1. monoclinic platinum nickel boride (Pt$_{2}$Ni$_{3}$B$_{2}$) (space group C2/m), (110) surface plane, thickness t = 8.4 Å: DFT (PBEsol) density of states N(E) averaged over approximately E$_{F}$ ± 0.2 eV 0.647 states/eV per atom
2. hexagonal Lu$_{5}$Tl$_{3}$ intermetallic (space group P6$_{3}$/mcm), neutral lutetium vacancy (8-fold site), supercell size: 32 atoms: DFT (PBEsol) density of states N(E) averaged over approximately E$_{F}$ ± 0.4 eV 1.038 states/eV per atom
3. rhombohedral PdAu$_{8}$Zn$_{6}$ intermetallic (space group R$\bar{3}$): SevenNet-0 (machine-learned potential) G$_{VRH}$ 13.02 GPa, VRH Young's modulus 37.28 GPa, elastic stiffness c11 108.1 GPa, elastic stiffness c12 77.59 GPa, elastic stiffness c13 81.26 GPa, elastic stiffness c33 133.7 GPa
4. tetragonal Hf$_{4}$NbZn$_{5}$ intermetallic (space group P4/mmm), (101) surface plane, thickness t = 6.5 Å: HSE06 hybrid DFT (remark: doubtful: it includes the strain energy of another functional's geometry) surface energy 1.98 J/m²
5. Y6AlTe2 (space group P-62m), (10-10) surface, 21.3 Å film: DFT (PBEsol) surface energy 0.80 J/m²
6. rhombohedral Ge1 Hg1 O3 (space group R$\bar{3}$c): TM formation energy from the elements -1.16 eV per atom
7. MgPbSnSe3 (space group P3m1), (11-20) surface, 6.2 Å film: r2SCAN meta-GGA conduction band minimum below the vacuum level 4.02 eV
8. WPt3 (space group Pmmn), (001) surface, 9.7 Å film: MS-B86bl computed E$_{gap}$ 0.00 eV
9. trigonal vanadium molybdenum chromium nitride (VMo$_{2}$CrN$_{4}$) (space group P3m1), substitutional tantalum impurity at the vanadium site, substitution level 1/4: DFT-LDA (remark: doubtful: it includes the strain energy of another functional's geometry) substitutional energy 0.28 eV
10. trigonal TiTa$_{6}$Nb$_{2}$ intermetallic (space group P$\bar{3}$m1): r2SCAN+D3(BJ) V/N 17.6 Å3/atom
11. orthorhombic indium orthovanadate (space group Pnc2), neutral indium on the vanadium site, supercell size: 24 atoms: DD-PBE0 computed largest energy gap near the Fermi level 2.564 eV, computed highest occupied to lowest unoccupied eigenvalue gap 0.000 eV
12. In3GaSb4 (space group Amm2): r2SCAN meta-GGA V/N 35.5 Å3/atom
13. rhombohedral zirconium monophosphide (space group R3m), neutral phosphorus vacancy (site 2 of 2), supercell size: 28 atoms: r2SCAN meta-GGA mean outward NN displacement Δr around the defect 0.007 Å, largest displacement of a host atom 0.060 Å
14. Ag5Al3 (space group C2/m), neutral Ag vacancy (site 3 of 3), 24-atom cell: r2SCAN meta-GGA density of states N(E) averaged over approximately E$_{F}$ ± 0.4 eV 0.252 states/eV per atom
15. orthorhombic barium strontium silicide (BaSrSi) (space group Pnma): LAK average electron effective mass 0.18 m_e
16. monoclinic indium aluminum gallium selenide (In$_{2}$AlGaSe$_{4}$) (space group Pm): DFT (PBEsol) reciprocal of the direction-averaged inverse hole effective mass 0.300 m_e, G$_{VRH}$ 22.43 GPa, VRH Young's modulus 55.16 GPa, maximum zone-centre phonon frequency ω$_{max}$ of the modelled cell 353.9 1/cm, ΔH$_{mix}$ relative to InGaSe$_{2}$ (Pmn21) and InAlSe$_{2}$ (Pmn21) 1.884 meV/atom, isotropic Poisson ratio (VRH) 0.230
17. BaPdTe (space group Fdd2): r2SCAN meta-GGA V/N 29.6 Å3/atom
18. TiMo7N8 (space group P-6m2): DFT-LDA density of states N(E) averaged over approximately E$_{F}$ ± 0.4 eV 0.421 states/eV per atom
19. tetragonal As1 Sc2 Se1 (space group P4/mmm), neutral selenium vacancy, supercell size: 32 atoms: r2SCAN+SOC density of states N(E) averaged over approximately E$_{F}$ ± 0.4 eV 0.412 states/eV per atom
20. trigonal potassium copper iridium hydride (K$_{2}$CuIrH$_{6}$) (space group P$\bar{3}$m1): r2SCAN meta-GGA V/N 13.8 Å3/atom
21. tetragonal aluminum silicide (Al$_{4}$Si) (space group I4/m), (101) surface plane, thickness t = 13.5 Å: HSE06 hybrid DFT (remark: doubtful: it includes the strain energy of another functional's geometry) surface energy 0.98 J/m²
22. Na5BrI4 (space group I4/mmm), (110) surface, 12.7 Å film: r2SCAN+SOC (remark: doubtful: it includes the strain energy of another functional's geometry) surface energy 0.12 J/m²
23. orthorhombic calcium cobalt copper nitride (Ca$_{2}$CoCuN$_{2}$) (space group Pmmm), neutral cobalt vacancy, 24-atom cell, μ$_{i}$ = μ$_{i}$(pure element): r2SCAN+rVV10 (remark: doubtful: it includes the strain energy of another functional's geometry) formation energy 1.57 eV
24. YZr3 (space group P63/mmc), (0001) surface, 10.4 Å film: DFT (PBEsol) surface energy 1.50 J/m²
25. tetragonal titanium tungsten germanide (Ti$_{2}$WGe$_{2}$) (space group P4/mbm), (101) surface plane, thickness t = 12.3 Å: r2SCAN+SOC density of states N(E) averaged over approximately E$_{F}$ ± 0.2 eV 0.547 states/eV per atom
26. triclinic lithium molybdenum sulfide (LiMoS$_{2}$) (space group P$\bar{1}$), substitutional selenium impurity at the sulfur site (site 3 of 4), substitution level 1/24: DD-RSH-CAM computed largest energy gap near the Fermi level 1.599 eV, computed highest occupied to lowest unoccupied eigenvalue gap 1.599 eV
27. monoclinic As6 B3 Ga1 In6 P4 (space group C2): r2SCAN meta-GGA ρ 5.183 g/cc, mean nearest-neighbour distance 2.358 Å, a-axis length 5.511 Å, b 28.80 Å, length of lattice vector c 5.510 Å, angle between the a and c axes of the conventional cell 90.45 degrees
28. orthorhombic dilithium oxide(010) (space group Pnma), thickness t = 4.6 Å: HSE06 hybrid DFT surface energy 0.81 J/m²
29. monoclinic Ba$_{2}$In$_{3}$Bi$_{2}$ intermetallic (space group C2/m), (100) surface plane, thickness t = 5.8 Å: HSE12s (remark: doubtful: the k-mesh, or the interpolation on it, may be too coarse) electron work function 3.18 eV
30. LuHCl (space group R-3m), sheet, 1 layer: vdW-DF-cx formation energy from the elements -1.54 eV per atom
31. rhombohedral yttrium nickel zinc oxide (Y$_{2}$NiZnO$_{6}$) (space group R$\bar{3}$), (11$\bar{2}$0) surface plane, thickness t = 5.4 Å: HISS (remark: doubtful: it includes the strain energy of another functional's geometry) surface energy 1.21 J/m²
32. Na3TeH (space group Pm-3m), As substituting for Te, 1 in 8: r2SCAN meta-GGA net μ$_{spin}$ per cell 1 μ_B